| Crystal | Symmetry | Method | Formation energy [eV atom⁻¹] |
|---|---|---|---|
| LiRbSi2O5 | P2_1, no. 4 | r²SCAN | -2.8 |